First-principles data

Calculations on Lu on Hf's site next to Nb on Hf's site in monoclinic HfO2 (P21/c) (charge -1, spin 1/2, about C1 symmetry, nucleus: Nb with 7 O at 2.00 to 2.27 Å, part of the defect and with the most spin) with hybrid DFT (HSE06) yield a spin density integrated over the atom's Voronoi cell of 0.768 electrons, a s-orbital spin population in the atom's PAW sphere of 0.005 electrons, a p-projected spin magnetization within the atom's PAW sphere of 0.007 electrons and a d contribution to the site's PAW-sphere spin magnetisation of 0.751 electrons.

Calculations on a substitutional sulfur dopant complexed with fluorine in an interstitial position in Si (charge 0, spin 1/2, about Cs symmetry, nucleus: Si with 1 S at 2.31 Å and 3 Si at 2.33 to 2.36 Å, with the most spin, mean of 2 alike) with DD-PBE0 on HSE06 geometries (remark: probably depends on the cell's size; sensitive to the k-mesh) yield a spin density integrated over the atom's Voronoi cell of 0.063 electrons.

Calculations on Al on Hf's site next to interstitial H in HfZrO4 (Pc) (polar orthorhombic phase, Hf and Zr in alternate (001) planes, charge -1, spin 1/2, about C1 symmetry, nucleus: Hf with 7 O at 2.06 to 2.34 Å, 3.28 Å from the atom with the most spin) with PBEsol on HSE06 geometries (remark: this charge is never the stable one) yield a spin density integrated over the atom's Voronoi cell of 0.080 electrons.

Calculations on a beryllium atom occupying a silicon lattice site complexed with a gallium atom occupying a silicon lattice site in 4H-SiC (P63mc) (4H polytype, charge 0, spin 1/2, on the hexagonal site of Si and the hexagonal site of Si, about C1 symmetry, nucleus: Si with 4 C at 1.85 to 1.91 Å, 1.87 Å from the atom with the most spin) with PBEsol on HSE06 geometries (remark: not fully relaxed; probably depends on the cell's size) yield a spin density integrated over the atom's Voronoi cell of 0.005 electrons.

With hybrid DFT (HSE06), we obtain for a beryllium atom occupying an aluminum lattice site complexed with a titanium atom occupying an aluminum lattice site in AlN (charge -1, spin 1/2, about Cs symmetry, nucleus: Al with 4 N at 1.88 to 1.90 Å, 2.94 Å from the atom with the most spin, mean of 2 alike) a spin density integrated over the atom's Voronoi cell of 0.005 electrons, a s-orbital spin population in the atom's PAW sphere of 0.001 electrons and a d contribution to the site's PAW-sphere spin magnetisation of 0.001 electrons.

Calculations on a substitutional carbon dopant complexed with a substitutional sulfur dopant in Ge (at the measured lattice, charge +1, spin 1/2, about C3v symmetry, nucleus: Ge with 4 Ge at 2.44 to 2.46 Å, 3.52 Å from the atom with the most spin, mean of 3 alike) with DD-PBE0 on HSE06 geometries yield a spin density integrated over the atom's Voronoi cell of 0.036 electrons.

Calculations on Al on Zr's site next to a vacancy of O in monoclinic ZrO2 (P21/c) (charge 0, spin 1/2, on the O site with 3 Zr at a mean 2.09 Å, about C1 symmetry, nucleus: O with 1 Al at 1.92 Å and 2 Zr at 2.04 to 2.07 Å, 3.7 Å from the atom with the most spin) with r2SCAN on HSE06 geometries yield a spin density integrated over the atom's Voronoi cell of 0.035 electrons.

Calculations on a substitutional beryllium dopant complexed with interstitial carbon in cubic C (Fd-3m) (charge -1, spin 1/2, about C1 symmetry, nucleus: C with 3 C at 1.25 to 1.45 Å and 1 Be at 1.82 Å, part of the defect, 1.25 Å from the atom with the most spin) with r2SCAN on HSE06 geometries (remark: this charge is never the stable one) yield a spin density integrated over the atom's Voronoi cell of -0.036 electrons.

With r2SCAN on HSE06 geometries, we obtain for an oxygen atom occupying an arsenic lattice site complexed with hydrogen in an interstitial position in GaAs (charge +1, spin 1/2, about Cs symmetry, nucleus: Ga with 4 As at 2.45 to 2.46 Å, 3.95 Å from the atom with the most spin) (remark: this charge is never the stable one) a spin density integrated over the atom's Voronoi cell of 0.022 electrons.